DFT results

Calculations on N on Si's site near the interface of SiO2 on the polar faces of 4H-SiC (0.6 Å into the 4H-SiC from interface 2, the C face, (000-1), of 4H-SiC against SiO2, at a site bonded to 4 C) with HSE06 (remark: one site in one model; shallow levels aren't counted; includes a wider rearrangement of the stack) yield a q(EF = E_VBM), 4H-SiC of 1 e and an equilibrium charge state at EF = EC in 4H-SiC of -1 e.
Calculations on the Si vacancy near the interface of an Al2O3 layer on 4H-SiC(0001) (4H-SiC(000-1)/Al2O3, C face, interface 2, 1.4 Å inside the SiC, site coordination 4 C) with r2SCAN (remark: one site in one model; shallow levels aren't counted; the defect moves or rebonds away from this site; includes a wider rearrangement of the stack) yield a q(EF = E_VBM), 4H-SiC of 2 e and an equilibrium charge state at EF = EC in 4H-SiC of 0.00 e.